Calculated properties

an interstitial N2 molecule in amorphous InGaZnO4, mean over sites beside voids by hybrid DFT (HSE06) (remark: a learned potential made the glass; not checked against measurements; a lower hop is often missed; one hop doesn't show how mobile it is) => lowest single-jump migration energy E<sub>m</sub> of N<sub>2</sub> (charge 0) 1.68 eV
interstitial F in non-crystalline In-Ga oxide of metal ratio In:Ga = 2:1, site-averaged by HSE06 (relaxed in HSE06) (remark: a learned potential made the glass; not checked against measurements; a lower hop is often missed; one hop doesn't show how mobile it is) => lowest energy barrier for one F jump between sites at charge state -1 0.97 eV
interstitial hydrogen in amorphous indium gallium tin oxide (In:Ga:Sn = 4:1:1), site-averaged by DD-PBE0 (remark: a learned potential made the glass; not checked against measurements; in r2SCAN it would probably ionise first at most sites) => minimum one-step diffusion barrier for H hopping between metal neighbors in the -1 charge state 0.84 eV